Task: estimate the optB88-vdW result for the (10-10) surface of AuPd2InSn2 in P-3m1 (15.9 Å film) (remark: doubtful: it includes the strain energy of another functional's geometry).
Answer: surface energy per unit area 0.42 J m-2

Task: estimate the PET-MAD-S 1.6 (machine-learned potential) result for the (100) surface of Cd5S2Se3 in Imm2 (6.3 Å film).
Answer: surface energy per unit area 0.44 J m-2

Q: What does WC give for MgZn2-type Tc2Sc(10-10) surface (9.0 Å thick) (remark: doubtful: it includes the strain energy of another functional's geometry)?
A: The surface energy per unit area is 2.33 J m-2.

Task: estimate the r2SCAN result for Bi4Pt2Rh(001) surface in No. 12 (18.2 Å thick).
Answer: surface energy per unit area 1.03 J m-2